First-principles data

We ran isotropic Eliashberg theory in r2SCAN on YB2C2 [P4/mbm, no. 127] (spin-orbit: if heavy) and found that its r2SCAN superconducting transition temperature from isotropic Eliashberg theory including any spin-orbit correction is 2.6 K.
When V3CoBe3B2 [P-62m, no. 189] (spin-orbit: if heavy) is calculated with isotropic Eliashberg theory in r2SCAN, the r2SCAN superconducting transition temperature from isotropic Eliashberg theory including any spin-orbit correction is 7.3 K.
We ran isotropic Eliashberg theory in r2SCAN on PdGa2 [Fm-3m, no. 225] (spin-orbit: if heavy) and found that its r2SCAN superconducting transition temperature from isotropic Eliashberg theory including any spin-orbit correction is 3.4 K.
When TaNi2Pt [Pmn2_1, no. 31] (spin-orbit: if heavy) is calculated with Eliashberg theory (on r2SCAN's linear response, with PBEsol's spin-orbit correction), the r2SCAN superconducting transition temperature from isotropic Eliashberg theory including any spin-orbit correction is 0.0 K, the anisotropic Eliashberg T_c (r2SCAN, with any spin-orbit correction) is 0.0 K, the electron-phonon mass enhancement parameter λ at the r2SCAN level, after any spin-orbit coupling correction is 0.22, the α²F-weighted log-average phonon energy from r2SCAN, including any correction for SOC is 16.9 meV, the Sommerfeld constant from r2SCAN with any spin-orbit coupling correction included is 4.96 mJ/(mol K²) and the product λ⟨ω²⟩ of EPC constant and mean square phonon frequency is 84 meV².
We ran isotropic Eliashberg theory in r2SCAN on Ti4NbN4 [I4/m, no. 87] (spin-orbit: if heavy) and found that its r2SCAN superconducting transition temperature from isotropic Eliashberg theory including any spin-orbit correction is 2.7 K.
We ran isotropic Eliashberg theory in r2SCAN on YZrB4 [P6/mmm] (spin-orbit: if heavy) and found that its r2SCAN superconducting transition temperature from isotropic Eliashberg theory including any spin-orbit correction is 0.0 K.
We ran isotropic Eliashberg theory in r2SCAN on Al3B8 [P6/mmm] (spin-orbit: if heavy) and found that its r2SCAN superconducting transition temperature from isotropic Eliashberg theory including any spin-orbit correction is 3.3 K.
When Ni2Cu2H3 [Cmmm, no. 65] (spin-orbit: if heavy) is calculated with isotropic Eliashberg theory in r2SCAN, the r2SCAN superconducting transition temperature from isotropic Eliashberg theory including any spin-orbit correction is 0.4 K.
We ran isotropic Eliashberg theory in r2SCAN on LiAl3B8 [P6/mmm, no. 191] (spin-orbit: if heavy) and found that its r2SCAN superconducting transition temperature from isotropic Eliashberg theory including any spin-orbit correction is 1.0 K.
We ran isotropic Eliashberg theory in r2SCAN on alpha-Ti2Be17 (spin-orbit: if heavy) and found that its r2SCAN superconducting transition temperature from isotropic Eliashberg theory including any spin-orbit correction is 0.0 K.
We ran isotropic Eliashberg theory in r2SCAN on Mg2TiB6 [P6/mmm, no. 191] (spin-orbit: if heavy) and found that its r2SCAN superconducting transition temperature from isotropic Eliashberg theory including any spin-orbit correction is 4.9 K.
When LiAl7 [P4/mmm, no. 123] is calculated with isotropic Eliashberg theory in r2SCAN, the r2SCAN superconducting transition temperature from isotropic Eliashberg theory including any spin-orbit correction is 1.2 K.